* Ag3OsBr2F6 (C2/m): HSE06 calculated smallest direct gap 2.00 eV
* BaMgFeF7 (P21/c): r2SCAN+U shifted to the HSE06 gap energy at which direct absorption first reaches 1 per micrometre 5.38 eV, calculated absorption onset energy minus bandgap 0.07 eV, energy at which direct absorption first reaches 10 per micrometre 6.31 eV, α_direct at λ = 589 nm 0.00 per μm, ideal solar cell efficiency η (thickness L = 0.5 μm, direct absorption) 0.0 %
* FrMgAlF6 (Imma): r²SCAN energy spacing of the two uppermost valence bands 0.00 eV
* bromine pentafluoride (Cmc21): r2SCAN+rVV10 electron density-of-states effective mass 5.6 m_e, effective density of states at the conduction band edge at 300 K 3.3e+20 per cm³, energy offset of the second conduction band from the first 0.20 eV, hole eff. mass 2.2 m_e, mdh* 5.2 m_e, effective valence band density of states (300 K) 3e+20 per cm³
* Nb2RhAu (P4/mmm): r²SCAN shortest Nb–Rh distance 2.77 Å, first-neighbor distance r(Au–Au) 2.83 Å
* Mn3O4F2 (P1): HSE06 maximum absolute site-projected moment within Mn spheres 3.33 μ_B, maximum absolute site-projected moment within O spheres 0.12 μ_B
* CoCu (P-3m1): r²SCAN E_f 0.1 eV atom⁻¹
* Ce6BiS12 (R-3): r2SCAN+rVV10 volume 26 Å^3/atom
* Sc5Pt9Si7 (P-6): r²SCAN electronic DOS at the Fermi energy 0.16 per eV per atom
* Hf2Pd3Cu2 (C2/m): r²SCAN first-neighbor distance r(Cu–Cu) 2.64 Å, shortest Pd–Cu distance 2.68 Å, shortest Hf–Pd distance 2.71 Å
* Li5CrO4 (P2/m): HSE06 calculated band gap 4.9 eV
* Co2ScSnO6 (R3): r2SCAN+U shortest Co–O distance 1.95 Å, shortest Sn–O distance 2.04 Å, shortest Sc–O distance 2.05 Å
* Y8Ge3Te3Se (R-3m): r2SCAN+rVV10 DOS at the Fermi level (SOC included) 0.37 per eV per atom
* PtZn2Ga (C2/m): r²SCAN interband part of Im ε(ω) at a photon energy of 3 eV 18, interband part of Im ε(ω) at a photon energy of 5 eV 7.3
* Rb2Ac2PaSe6 (C2/m): HSE06 calculated smallest direct gap 2.38 eV
* Ag6Zn5Al (Cmmm): r²SCAN maximum ρλ over the transport axes 10.6 ×10⁻¹⁶ Ω m²
* V2Se3 (P-1): r²SCAN bulk modulus K 66 GPa
* ZrRh6Al5 (Cmmm): r²SCAN ħω_p (intraband, unscreened) 3.71 eV, minimum principal-axis bare plasma energy ħω_p,min 2.87 eV, lowest-energy plasmon 19.48 eV, αs (opaque sample) 49 %, VLT (10 nm film) 30 %, spectral width of the hyperbolic regime 0.00 eV
* C13H8Br2ClN3O2 (P-1): r2SCAN+rVV10 E_f -0.1 eV atom⁻¹
* SrMgPt2Ga (I-4m2): r²SCAN E_f -0.9 eV atom⁻¹
* AlWO4 (Cmmm): r2SCAN+U Al 3p PDOS per atom integrated over occupied states 0.6, centroid of the occupied Al 3p PDOS (E_VBM = 0) -5.68 eV, W 5d PDOS per atom integrated over occupied states 3.2, centroid of the occupied W 5d PDOS (E_VBM = 0) -4.85 eV, O 2p PDOS per atom integrated over occupied states 5.0, centroid of the occupied O 2p PDOS (E_VBM = 0) -4.27 eV
* Cs6K3GaSb4 (P63/mmc): r2SCAN+rVV10 shifted to the HSE06 gap n⊥c (λ = 589 nm) 3.43, refractive index along the c axis at 589 nm 2.69
* Ba2Cr2Ti4O13 (C2/m): r2SCAN+U electron density-of-states effective mass 9.2 m_e, effective density of states at the conduction band edge at 300 K 7e+20 per cm³, separation between the lowest conduction band and the next one of the same spin 0.34 eV, hole eff. mass 21 m_e, mdh* 17 m_e, effective valence band density of states (300 K) 1.7e+21 per cm³
* Cs2SrPaSe4 (P2/m): r2SCAN+rVV10 net spin moment 0.0 Bohr magnetons per atom
* AlSeBr7 (Pc): r2SCAN+rVV10 Al 3p PDOS per atom integrated over occupied states 1.6, Se 4p PDOS per atom integrated over occupied states 3.3, Br 4p PDOS per atom integrated over occupied states 5.2, centroid of the occupied Br 4p PDOS (E_VBM = 0) -1.41 eV
* La2NiCoO6 (P21/c): r2SCAN+U calculated band gap 0.5 eV
* Ra4CaU3O12 (C2/m): r2SCAN+U net spin moment 0.0 Bohr magnetons per atom
* BaY4In5 (P4/mmm): r²SCAN principal component of the electric field gradient at the barium site -9.25 ×10²¹ V/m², Ba quadrupolar asymmetry parameter ηQ 0.00, magnitude of the Ba quadrupole coupling constant 52.8 MHz, highest nuclear quadrupole resonance frequency of barium 26.4 MHz
* Zr3Te2S4 (P3m1): r2SCAN+rVV10 E_f -1.5 eV atom⁻¹
* ordered Sn0.5Ge0.25Si0.25 (I-42d): r²SCAN distance to the convex hull 91 meV atom⁻¹, atomisation energy per atom 3.68 eV atom⁻¹, density ρ 5.02 g/cm³, energy of formation including the spin-orbit interaction 0.092 eV atom⁻¹
* Sr2VWO6 (Fm-3m): r2SCAN+U E_f -2.9 eV atom⁻¹
* Sc4RhIn (F-43m): r²SCAN C11 135 GPa, C12 53.3 GPa, C44 35.0 GPa